Simulation summary

| formula | space group | system | functional | remark | Q (V_Sc mechanism, equilibrium, Sc-rich, from the most stable site) [eV] | Q (V_Sc mechanism, equilibrium, Al-rich, from the most stable site) [eV] |
|---|---|---|---|---|---|---|
| cubic ScAl | Pm3̄m | zirconium impurity atoms dissolved, rich limits from the elemental reference phases or the onset of spontaneous vacancy formation, neglecting secondary compound phases | r2SCAN | this method missed its lab check; this route is in doubt | 3.31 | 1.76 |